DFT results

shorted capacitor of tetragonal (P4mm) PbZr0.5Ti0.5O3 (001) between Ru(0001) electrodes, 11 cation planes thick, ending in (Zr,Ti)O2, ordered alloy, hcp Ru strained to fit the film, abrupt single-domain model by r2SCAN+rVV10 (remark: not checked against measurements) → lower principal misfit strain in the electrode fitted to the film (+ tensile, − compressive) -1.5 %, maximum principal strain of the electrode matched to the film (tensile positive) 2.4 %
shorted metal-ferroelectric-metal structure of Pca2_1 HfO2(001) with N-terminated TiN(111) as top and bottom electrodes, thickness: 8 cation planes, electrodes: TiN (B1) strained to the film, model: abrupt single-domain, P reference: cubic fluorite by r2SCAN+rVV10 (remark: not checked against measurements) → lower principal misfit strain in the electrode fitted to the film (+ tensile, − compressive) 0.7 %, maximum principal strain of the electrode matched to the film (tensile positive) 1.0 %
a shorted capacitor of monoclinic (P21/c) Hf0.5Zr0.5O2 (001) between Rh(110) electrodes, 8 cation planes thick, ordered alloy, clamped to the polar phase's lattice, twofold axis a along the polar phase's long axis, fcc Rh strained to fit the film, abrupt single-domain model by r2SCAN+rVV10 (remark: not checked against measurements) → lower principal misfit strain in the electrode fitted to the film (+ tensile, − compressive) -2.3 %, maximum principal strain of the electrode matched to the film (tensile positive) -0.5 %